Calculated properties

Compound  Symmetry  Method  Remark  Energy of mixing from Sr2PtCd3Ga4 and Sr2PtCd3Al4 in the P-4m2 structure [meV/atom]
Sr4Pt2Cd6AlGa7  I-42m, tetragonal  r²SCAN  doubtful: the cell and its end members may not have kept one structure  5.259